Calculated properties

single N2 molecule on a free-standing h-BN monolayer with a pore formed by removing one six-membered ring and passivating each of the 6 edge atoms with one H
functional: r2SCAN+rVV10
zero-point correction to the energy relative to the free gas (at the transition state for passing through): 0.043 eV